{"formula": "BiSrLi", "sg": "No. 62", "case": "hole transport", "xc": "r2SCAN + spin-orbit coupling", "remark": "The undoped crystal's own electrons and holes change the coefficient by 10 μV/K or more up to 10¹⁸ per cm³ at 600 K and up to 10¹⁹ at 900 K, and the second set's often at heavier doping and lower temperature too. Those values hang on the gap, and on giving electrons and holes the same relaxation time. r2SCAN usually makes a gap too narrow. HSE06 gives these bands a gap of 0.50 eV", "Seebeck coefficient at 300 K (doping 1e+18 per cm³) [μV/K]": 313, "Seebeck coefficient at 300 K (doping 1e+19 per cm³) [μV/K]": 150, "Seebeck coefficient at 300 K (doping 1e+20 per cm³) [μV/K]": 54}
{"formula": "TcTa", "sg": "No. 221", "case": "n-type carriers", "xc": "r2SCAN + spin-orbit coupling", "remark": "The undoped crystal's own electrons and holes change the coefficient by 10 μV/K or more up to 10²¹ per cm³ at 300 K, up to 10²¹ at 600 K and up to 10²¹ at 900 K, and the second set's often at heavier doping and lower temperature too. Those values, of which some even have their sign reversed, hang on the overlap, and on giving electrons and holes the same relaxation time. HSE06 gives these bands no gap", "Seebeck coefficient at 300 K (doping 1e+18 per cm³) [μV/K]": 3, "Seebeck coefficient at 300 K (doping 1e+19 per cm³) [μV/K]": 3, "Seebeck coefficient at 300 K (doping 1e+20 per cm³) [μV/K]": 3, "Seebeck coefficient at 300 K (doping 1e+21 per cm³) [μV/K]": 2}